r2SCAN gives the (110) surface of Fe₄CoSiB₂ [I4/mcm] a surface energy of 2.26 J m-2. r²SCAN+rVV10 predicts that the (111) surface of chalcopyrite CuGaS2 [I-42d] (remark: may be polar) has a surface energy of 0.90 J m-2. r2SCAN gives the (100) surface of NaInS2 [Pna21] (remark: perhaps lowered by a distortion) a surface energy of 0.45 J m-2. r2SCAN gives the (110) surface of BaMg₁₀Al₂ [Fmmm] a surface energy of 0.76 J m-2.